When LaPd4Ga (Cmmm) is calculated with PBEsol, the E_f is -0.80 eV atom⁻¹.
When a 2D form of TeSe2 (C2) (2 ML) is calculated with r2SCAN+D3(BJ)+SOC, the IP is 5.31 eV.
When the (100) Ti2NbPd8 surface (C2/m) (thickness t = 13.2 Å) is calculated with mBEEF (remark: doubtful: it includes the strain energy of another functional's geometry), the specific surface energy is 1.98 J/m².
We ran PET-MAD-S 1.6+D3(BJ) (machine-learned potential) on MoSeTe (Pnnm) and found that its B_0 is 42 GPa.
We ran PBEsol on a Cl_Se center (site 3 of 6) in Ge8SSe6Te (P1) (substitution level 1/12) and found that its a is 3.907 Å, its unit-cell edge length b is 7.094 Å, its cell length c is 13.60 Å, its doped-site bond distance d_avg, averaged over the 6 nearest neighbours is 2.932 Å and its relative change in volume per atom is 0.306 %.
When a sheet of Bi2PoSe2 (R3m) (1 layer) is calculated with r2SCAN+D3(BJ), the harmonic mean of the directional hole effective masses is 0.438 m₀.
When the (110) surface of UAs (Pm-3m) (14.6 Å film) is calculated with LDA (remark: doubtful: it includes the strain energy of another functional's geometry), the specific surface energy is 1.26 J/m².
When a Hf_Ta center in Mg4AlTaO8 (F-43m) (substitution level 1/4) is calculated with r2SCAN, the a is 8.382 Å, the doped-site bond distance d_avg, averaged over the 4 nearest neighbours is 1.960 Å and the relative change in volume per atom is 0.744 %.
We ran r2SCAN on a Be_Sn center in A15 Ta3Sn (substitution level 1/8) and found that its a is 5.269 Å, its doped-site bond distance d_avg, averaged over the 12 nearest neighbours is 2.841 Å and its relative change in volume per atom is -1.323 %.
We ran BEEF-vdW on the (001) BaHfSe3 surface (Cmcm) (thickness t = 5.2 Å) and found that its IP is 4.96 eV.
When a (010) slab of ZnSnO3 (zinc metastannate) (Pnc2) (thickness t = 15.6 Å) is calculated with HISS, the IP is 7.36 eV.
When Ca3Bi3As2PSe2S (P1) is calculated with r2SCAN, the volume is 26.4 A^3/atom.
When Sn substituting for Ga (5-fold site) in KGa3 (F222) (1 in 18) is calculated with r2SCAN+SOC (remark: doubtful: it includes the strain energy of another functional's geometry), the energy of substitution is 0.65 eV.
When Zr3NbC2N2 (R-3m) is calculated with MACE-MPA-0 (machine-learned potential), the lowest Γ-point phonon frequency excluding acoustic modes (imaginary reported as negative) is 110.7 cm^-1.
When the (001) Li2AuSn2 surface (I4_1/amd) (thickness t = 9.8 Å) is calculated with PBEsol+D3 (remark: doubtful), the D(E) averaged from about 0.2 eV below to about 0.2 eV above E_F is 0.466 states/eV per atom.
When a V_Sc[0] center (site 7 of 7) in ordered Sc7Hf0.5Ti0.5 (Amm2) (32-atom simulation cell, with respect to the elemental phases) is calculated with PBEsol, the ΔE_f is 2.22 eV.